DFT results

compound	case	method	remark	core-level C 1s binding energy (from the vacuum level of the adsorbate-free surface, calibrated to one measured line) [eV]
α-cristobalite SiO2 (101) with silanol number αOH = 4.9 nm⁻² (single silanols)	C atom (in C7H15N2, which has no bond to the surface; bonded to 3 H and C; one of 2 alike) of reacted N,N'-dimethyl-2,4-pentanediimine (enamine) (turned into C7H15N2 (with H from the slab, with no bond to the surface)), 0.61 nm⁻² coverage	HSE06 ΔSCF on r2SCAN+rVV10 geometries	its lab check passed, but had no case like this; other products may be lower	291.22